First-principles data

NaLiPd₃O₄ (No. 44)
functional: HISS
remark: doubtful: the cell and its end members may not have kept one structure
energy relative to the composition-weighted average of Na₂Pd₃O₄ and Li₂Pd₃O₄ in their Immm forms: 5.752 meV/atom